DFT results

Task: estimate the r²SCAN result for a (1 0 0) slab of BiGeHf2LuPt3Sn (C2221) (remark: may be polar).
Answer: specific surface energy 1.66 J/m²

Q: What does r²SCAN give for a (20-21) slab of CuNaTe2Zn (P3m1)?
A: The specific surface energy is 0.25 J/m².

Q: What does r²SCAN give for a (02-21) slab of ferroelectric LiNbO3 (R3c)?
A: The specific surface energy is 1.17 J/m².

Task: estimate the r²SCAN result for the (111) surface of SrCaNi4 (F-43m).
Answer: specific surface energy 0.92 J/m²

Task: estimate the r2SCAN+U result for Mo2O8Rb3 (C2/m) (remark: the magnetic order is undecided).
Answer: magnetic moment per atom 0.08 μB/atom

Q: What does HSE06 give for AlAs4In3 (P-43m)?
A: The computed smallest direct gap is 1.04 eV.

Task: estimate the r²SCAN result for Cu2Lu3NZn (Fd-3m).
Answer: D_calc 10.58 g/cm³, signed distance to the hull of all other phases (positive above) 56 meV/atom, crystal binding energy relative to isolated atoms 4.63 eV atom⁻¹ and N(EF) 0.47 per eV per atom

Q: What does r²SCAN give for Cs2Ba3Mo3Re2O20 (Cc)?
A: The compression modulus is 33 GPa.

Task: estimate the an optimally tuned hybrid with spin-orbit coupling result for Al4MgO8Zn (Pmma).
Answer: computed bandgap energy 8.19 eV

Task: estimate the r²SCAN result for Al2As4CsIr6La2 (I4/mmm).
Answer: magnetic moment per atom 0.00 μB/atom

Q: What does r²SCAN give for B10F2Li5V4 (R-3m)?
A: The weighted surface energy of the Wulff shape is 1.17 J/m², the percentage of total facet area from the dominant form in the equilibrium morphology is 60 %, the flatness of the crystal's equilibrium form is 3.39, the degree of elongation of the equilibrium particle shape is 1 and the formation energy of a 5 nm nanoparticle is -0.959 eV atom⁻¹.

Q: What does r²SCAN give for GeSi3W2 (P4/nmm)?
A: The magnetic moment per atom is 0.00 μB/atom.